(2×1)-reconstructed Si0.5Ge0.5(100) with each dimer atom capped by a single H, surface Ge atom (bonded to H and 2 Ge, and to C of the adsorbate; 0.1 Å above the adsorbate-free surface's top heavy atom) beside reacted C2H2 (inserted into a surface Ge-Si bond), areal coverage of 0.82 per square nanometer by HSE06 ΔSCF on r2SCAN+rVV10 geometries (remark: one random arrangement of the alloy; a 3p hole stands in for the 3d one; other products may be lower) -> Ge 3d5/2 BE (vs. E_vac of the adsorbate-free surface, one-point calibration to experiment) 34.09 eV, Ge 3d5/2 BE shift from the substrate signal 0.40 eV
bare Ge(100) p(2×2) surface with tilted dimers, surface Ge atom (bonded to 3 Ge, and to C of the adsorbate; 0.4 Å below the adsorbate-free surface's top heavy atom) beside the adsorbed product of the step AlMe2(OiPr) → AlMe(OiPr)* + Me*, areal coverage of 0.78 per square nanometer by HSE06 ΔSCF on r2SCAN+rVV10 geometries (remark: its lab check passed, but had no case like this; a 3p hole stands in for the 3d one; the product may have lower forms) -> Ge 3d5/2 BE (vs. E_vac of the adsorbate-free surface, one-point calibration to experiment) 33.86 eV, Ge 3d5/2 BE shift from the substrate signal 0.04 eV
bare (111)-oriented aluminum surface, Ge atom (in GeH3; bonded to 3 H, and to Al of the surface) of the adsorbed product of the step GeH4 → GeH3* + H*, areal coverage of 0.91 per square nanometer by r2SCAN ΔSCF on r2SCAN+rVV10 geometries (remark: its lab check passed, but had no case like this; a 3p hole stands in for the 3d one; the product may have lower forms) -> Ge 3d5/2 BE (vs. E_F, one-point calibration to experiment) 29.13 eV
bare Cu(111), Ge atom (in GeH3; bonded to 3 H, and to 3 Cu of the surface) of the adsorbed product of the step GeH4 → GeH3* + H*, coverage 1.14 per nm² by RPBE ΔSCF on r2SCAN+rVV10 geometries (remark: its lab check passed, but had no case like this; a 3p hole stands in for the 3d one; the product may have lower forms) -> Ge 3d5/2 BE (vs. E_F, one-point calibration to experiment) 29.42 eV